Simulation summary

crystal & symmetry & theory & mean distance from Ga to its nearest neighbour [Å] & mean distance from Al to its nearest neighbour [Å] \\
\hline
monoclinic Ga$_{2}$Al$_{4}$As$_{3}$I$_{3}$ & Cm, no. 8 & rVV10 & 2.515 & 2.502 \\